Within HSE06 hybrid DFT, orthorhombic As2 Ga2 In1 N1 [No. 44] is found to have a Debye characteristic temperature from elastic data of 348.8 K.
Within HSE06 hybrid DFT, tetragonal francium zinc fluoride Fr2ZnF5 [No. 123] (remark: without LO-TO splitting) is found to have an ω_max(Γ) of 467 cm⁻¹.